DFT results

YPt4Ga6 [P-6m2] | r2SCAN | magnetic moment: 0.00 μB per atom
Rb2HfTe3O12 [No. 166] | r2SCAN | magnetic moment: 0.00 μB per atom
Sr3Al2O6 [No. 8] | r2SCAN | magnetic moment: 0.00 μB per atom
Pr2MgFeO6 [C2/m] | r2SCAN (remark: 4f moments left out) | magnetic moment: 0.00 μB per atom
ZrPdSb [Pnma] | r2SCAN | magnetic moment: 0.00 μB per atom
NbW3 [No. 225] | r2SCAN | magnetic moment: 0.00 μB per atom
Li3ZnF6 [No. 146] | vdW-DF-cx (remark: the magnetic order is undecided) | magnetic moment: 0.10 μB per atom
RbTbZnTe3 [No. 63] | r2SCAN+rVV10 (remark: 4f moments left out) | magnetic moment: 0.00 μB per atom